gaseous Y(SH), name: (sulfanyl)yttrium
functional: r2SCAN-D4//ωB97X-D3(BJ)
remark: not checked against measurements
vertical ionization energy: 5.92 eV
adiabatic ionization energy: 5.90 eV
vertical electron affinity: 0.90 eV
adiabatic electron affinity: 0.98 eV
anion vertical detachment energy: 1.02 eV